Hf2Ni2GeSi3 (Pm); GGA-PBE; volume 15.4 Å³ per atom
MnZnAs (P4/nmm); GGA-PBEsol; volume 16.4 Å³ per atom
Ni6InSn (P4/mmm); GGA-PBE; volume 13.0 Å³ per atom
GaInAs2 (C2), C2 order; GGA-PBE; volume 26.6 Å³ per atom